Simulation summary

Q: What does LDA give for rhombohedral molybdenum diselenide?
A: The mean electron effective mass is 0.64 m_e.
Measurements on MoSe2 (P63/mmc) find an electron mass of 0.8 m_e (monolayer).

Task: estimate the PBEsol result for the (110) surface of L10 CoPt (9.4-Å-thick slab).
Answer: density of states within about 0.2 eV of the Fermi level 1.412 states/eV per atom, spin polarisation near the Fermi level -68.46 % and largest spin moment on one atom 1.980 μB

Q: What does MEAM (force field) give for Fe2CoNi (Imm2)?
A: The lowest optical phonon at the zone centre (negative if imaginary) is 139.4 cm⁻¹.

Q: What does PBEsol give for cobalt copper germanide (CoCuGe2) (Pmn21)?
A: The density of states within about 0.2 eV of the Fermi level is 0.396 states/eV per atom, the shear modulus (Hill average) is 57.49 GPa and the Young's modulus (Hill average) is 151.9 GPa.